According to r2SCAN meta-GGA, thiogallate-type cadmium thioaluminate has a density of 3.08 g/cm³, an energy above competing phases of -42 meV/atom and a cohesive energy of 4.02 eV/atom. In experiments on CdAl2S4 (I-4), the density is 3.06 g/cm³ (thiogallate).